[AM05] MgTiZn6 in P4/mmm, neutral Mg-on-Ti antisite, 32-atom cell, from the pure elements (remark: doubtful: it includes the strain energy of another functional's geometry): formation energy = 0.66 eV
[HISS] lanthanum titanium oxide La5Ti2O12 in C2/m, #12, point defect V_Ti×, 38-atom supercell: density of states within about 0.4 eV of the Fermi level = 0.670 states/eV per atom
[r2SCAN+rVV10] Y3Pt2AuZn3 in P31m, Ni substituting for Pt, 1 in 6: density of states within about 0.4 eV of the Fermi level = 0.623 states/eV per atom
[PBEsol] yttrium iridium palladium carbide Y2IrPdC in P4/mmm, #123: density of states within about 0.4 eV of the Fermi level = 0.417 states/eV per atom
[PBEsol] iron cobalt germanide Fe12CoGe3 in Pm-3m, #221, point defect As_Ge, substitution level 1/6: density of states within about 0.4 eV of the Fermi level = 1.018 states/eV per atom, spin polarisation near the Fermi level = -11.71 %, net spin moment of the cell = 48.16 μB, largest spin moment on one atom = 2.501 μB
[PBEsol] yttrium platinum germanide YPt4Ge in Pmma, #51 (remark: without LO-TO splitting): highest zone-center phonon frequency = 249 cm⁻¹
[r2SCAN] Ca2RhGeSn in C2/m, neutral Rh vacancy, 30-atom cell: mean outward shift of the defect site's first shell of neighbours = 0.028 Å, largest shift of a host atom = 0.227 Å
[r2SCAN+rVV10] potassium cadmium tin phosphide K2Cd3SnP4 in P1, #1, point defect Cu_i×, 30 atoms per supercell, pure elements as reference: formation energy = 1.03 eV
[HSE06] LiCaGaF6 in P312, (11-20) surface, 5.1 Å film: calculated smallest direct gap = 7.579 eV
[PET-OMat-S (machine-learned potential)] intermetallic Hf2Zr2Zn2In5 in Pm, #6: volume = 21.0 Å³ per atom
[HISS] ordered Hf0.5Ti0.5C, slab cut parallel to the (100) plane, roughly 10 Å in thickness, corresponding to a {110} face of the cubic parent: density of states within about 0.2 eV of the Fermi level = 0.198 states/eV per atom
[PBEsol] palladium platinum germanide PdPtGe in P6_3mc, #186, point defect V_Ge×, 36-atom supercell: density of states within about 0.4 eV of the Fermi level = 0.375 states/eV per atom